crystal	space group	theory	width of the hyperbolic range of photon energy [eV]	chroma C*	lightness L*	redness a*	yellowness b*	least plasma energy over polarisations [eV]
michenerite (PdBiTe)	-	r2SCAN meta-GGA	0.00	6	79	0.00	-6	3.44
Ta3Si2	P4/mbm	r2SCAN meta-GGA	0.00	6	79	-1	6	2.98
Ti₂MgB₂O₂	R-3m, No. 166	r2SCAN+rVV10	0.67	9	66	0.00	-9	0.58
1T-niobium(IV) selenide	P-3m1, No. 164	r2SCAN meta-GGA	0.28	17	61	12	12	2.04
Ga3HfN4	P3m1	r2SCAN meta-GGA	0.53	26	51	21	14	0.49
Sn₂Ti₃ZrC₂	P3m1, No. 156	r2SCAN meta-GGA	0.00	1	75	-1	0.00	2.60
ThSbN	P4/nmm, No. 129	r2SCAN+rVV10	1.65	14	71	9	11	1.19
ZnPtSi	F-43m, No. 216	r2SCAN meta-GGA	0.00	41	93	-10	39	8.38